Computed values

Mn adatom on free-standing 1L 1H-WS$_{2}$ with a V_W + 3V_S defect complex of adjacent sites, cut from the upper face (where it lands from above, in a periodic sheet of 77 atoms) was studied in HSE06+rVV10 on r²SCAN+rVV10 geometries, where its HOMO level, with the atom-side vacuum level as zero equals -5.87 eV and its lowest unoccupied level relative to vacuum on the atom side equals -5.37 eV.
Within r²SCAN-D4//ωB97X-D3(BJ), the gas-phase reaction Si(CH3)2(N(CH3)2)2 + SiH(OSiH3)3 → Si(CH3)2(N(CH3)2)(Si(OSiH3)3) + HN(CH3)2 (second reactant: a molecular model of a hydride; surface modeled: silica) (remark: not checked against measurements) is found to have a ΔH‡ (298 K, singlet path, vs. separated reactants) of 186.0 kJ/mol.
Within a mean-field microkinetic model on optB88-vdW//rev-vdW-DF2 (worse than guessing on published processes), thermal ALD of Al3Ta on Al-terminated Al3Ta(110) from Ta(CH3O)5, then Al(C2H5)3 (doses: 10 Pa for 2 s then 100 Pa for 10 s, with 5 s purges) (remark: this model missed its lab check; the model has no sink for the precursor's carbon, so any that stays limits growth; saturation is unsure, as dense layers rebuild the surface; no growth of Al3Ta, with solid Al2O3 favoured; that may be false, as this functional puts deposition too far uphill; the co-reactant alone keeps depositing its own metal; not yet steady) is found to have a net Al loading per cycle at T = 400 °C of 0.00 atoms/nm² and a net Ta loading per cycle at T = 400 °C of 0.00 atoms/nm².
Zr3Cu2Zn (Fd-3m) (r2SCAN structure) was studied in LAK, where its ρλ at constant λ equals 18.2 ×10⁻¹⁶ Ω m².
a single molybdenum adatom on Cu(111) whose surface layer is a quarter Sn was studied in RPBE (remark: not checked against measurements; functionals disagree on its spin; the added element's arrangement is assumed), where its lowest hopping diffusion barrier equals 0.269 eV.
the gas-phase dissociation GaCl2(NEt2)⁺ → GaCl2⁺ + NEt2 was studied in ωB97M-V//ωB97X-D3(BJ) (remark: not checked against measurements), where its 0 K dissociation energy equals 3.15 eV.
A substitutional Rh impurity at the Al site (Rh$_\text{Al}$) in alpha-Al$_{2}$O$_{3}$ (net spin 2 μB at charge -2 and 1 μB at charge -3) was studied in DD-r²SCAN (remark: one charge is never the lowest (negative U); a lower electronic state was found; such values missed their lab check), where its optical ionization energy (vertical) for electron detrapping from charge -3 equals 3.78 eV and its vertical photoluminescence energy for hole capture at charge -3 equals 6.37 eV.
the lithium–yttrium neutral-atom pair in isolation (lowest electronic state found, classical scattering by the repulsive part of the potential, Li striking Y at rest, by laboratory energy) was studied in scalar-relativistic r²SCAN (remark: not checked against measurements), where its nuclear stopping cross-section S$_{n}$(E) at E = 108 eV equals 30.4 eV Å², its nuclear stopping cross-section S$_{n}$(E) at E = 323 eV equals 45.1 eV Å², its nuclear stopping cross-section S$_{n}$(E) at E = 1078 eV equals 62.0 eV Å² and its nuclear stopping cross-section S$_{n}$(E) at E = 3234 eV equals 67.7 eV Å².
Within DFT-HSE06, the H–O complex (H$_\text{i}$–O$_\text{i}$) in A-type La$_{2}$O$_{3}$ (charge 0, spin 1/2, about Cs symmetry) (remark: this charge is never the stable one) is found to have an integrated spin density summed over all H sites of 0.01 electrons, an integrated spin density summed over all La sites of 0.01 electrons and an integrated spin density summed over all O sites of 0.97 electrons.
Within LAK + Boltzmann transport with a constant mean free path, NiPd$_{2}$Te$_{2}$ (Ibam) (r2SCAN structure, axes c < a < b) (remark: the same calculation in r2SCAN missed its lab check; the mean Hall coefficient's sign depends on the scattering that is assumed) is found to have a normal Hall coefficient at 295 K (low field along a, negative for n-type conduction) of 2.00 ×10⁻¹⁰ m³/C, an ordinary Hall coefficient for B ∥ b and ω$_{cτ}$ ≪ 1 at 295 K (R$_{H}$ < 0 for electrons) of -3.98 ×10⁻¹⁰ m³/C, a low-field ordinary Hall coefficient R$_{H}$ at 295 K for B ∥ c of -0.653 ×10⁻¹⁰ m³/C and an ordinary Hall coefficient R$_{0}$ in the weak-field limit at 295 K, averaged over directions (negative for electron-like carriers) of -0.876 ×10⁻¹⁰ m³/C.
Within ωB97M-V//r²SCAN+rVV10, the reaction Hf(CH3)4* → Hf vacancy + Hf(CH3)4(g) at a top Hf atom (originally bonded to 6 F) on HfF4(100) (1.52 nm² cell) (remark: not checked against measurements) is found to have a ΔE$_{des}$ of the etch product of 2.42 eV.
The etch step (*Si)2GeF2 + HF(g) → (*Si)GeF3 + *SiH (HF breaking the Ge-Si back bond; once the site has reacted with 1 F2; Ge in place of the reacting Si atom) on Si(100)-(2×1) slab fully F-capped at the dimers, one F per dimer atom (1.18 nm² cell) was studied in r²SCAN+rVV10, where its zero-point correction to the activation barrier from the adsorbed state equals -0.13 eV, its zero-point vibrational energy correction to the TS energy, with separated reactants as the zero of energy equals -0.07 eV, its zero-point energy change upon adsorption prior to reaction equals 0.06 eV and its zero-point energy correction to the reaction energy, from separated reactants to product equals 0.02 eV.
One H2 molecule in Si$_{3}$N$_{4}$ glass (at one cell's lowest site, centred 2.47 Å from the nearest atom of the undisturbed glass, closest contact H to Si 2.44 Å) was studied in r²SCAN+rVV10 (remark: not checked against measurements; a learned potential made the glass; for the intact gas, which may also react with the glass), where its solution energy (relative to the free gas, negative if bound) equals -0.01 eV and its zero-point correction to the dissolution energy equals 0.12 eV.
Within DFT-r2SCAN, Nb at the Σ13 (510)[001] symmetric tilt grain boundary in bcc Mo (substituting for Mo 1.6 Å from the boundary plane, one solute atom per 0.76 nm²) (remark: this method missed its lab check) is found to have an energy of the segregated solute minus that of the solute on a substitutional site in bulk Mo of 0.00 eV.
The reaction Hf(NMe2)4 → C8H23HfN4* + H* (by C-H scission; Hf(NMe2)4 = tetrakis(dimethylamido)hafnium) at a full inhibitor layer of HCOOH (bound by HCOOH → CHO2* + ½ H2; 7.4 per nm²) on bare W(110) (1.48 nm² cell, gas at 10 Pa) was studied in transition-state theory on optB88-vdW//r²SCAN+rVV10 (remark: not checked against measurements; assumes that the H is carried off; the inhibitors move aside, over an unknown barrier; with estimated vibrations), where its log10 of the site-normalised net rate (s⁻¹) at 150 °C, parallel reactions not considered equals -5.0, its log10 of the site-normalised net rate (s⁻¹) at 250 °C, parallel reactions not considered equals -5.4 and its log10 of the site-normalised net rate (s⁻¹) at 350 °C, parallel reactions not considered equals -5.6.
A metal with a share of the trapped electrons at an O vacancy (charge 0) in low-density a-InGaZnO$_{4}$ (ρ = 5.53 g/cm³) was studied in r²SCAN ΔSCF (remark: not checked against measurements; a learned potential made the glass; some sites may ionize in a larger cell), where its ΔE$_{B}$(Zn 2p) relative to the Zn average in the defect-free film (mean of 11 sites where the atom is Zn) equals 0.13 eV, its min. ΔBE(Zn 2p) (11 Zn sites, vs. mean Zn BE of the defect-free film) equals -0.34 eV, its Zn 2p BE shift vs. the defect-free film's Zn mean (highest of 11 sites occupied by Zn) equals 0.57 eV, its 1-sigma scatter of the Zn 2p core-electron binding energy shift (ΔCEBE) across 11 sites where the atom concerned is zinc equals 0.29 eV, its ΔE$_{B}$(Zn 2p) relative to the Zn average in the defect-free film (mean of the 5 sites coordinated to 2 O) equals 0.36 eV and its ΔE$_{B}$(Zn 2p) relative to the Zn average in the defect-free film (mean of the 6 sites coordinated to 3 O) equals -0.07 eV.